With PET-OMat-S (machine-learned potential), we obtain for ordered K0.5Na0.5SnBr3 (space group R3) an incompressibility of 6 GPa. With MACE-MPA-0 (machine-learned potential), we obtain for CrNi5 (space group Cmmm) an incompressibility of 208 GPa.